Simulation summary

An unsupported (111) film with a thickness of 1.19 nm, made of Au in Fm3̄m, cubic (5 atomic planes, ordered array of 6.8 N adatoms per nm² on the upper surface) was studied in RPBE on rescaled r2SCAN geometries (remark: not checked against measurements), where its E_ads per N atom (vs. ½ N₂, negative = exothermic, ZPE excluded) equals 2.92 eV.